compound, case, theory, V 3d character of the orbital vacated on vertical ionization [%], root-mean-square orbital radius r_rms of the electron removed by vertical ionization [Å]
gaseous VHEt3, name: triethylhydridovanadium, ωB97M-V//ωB97X-D3(BJ), 94, 1.1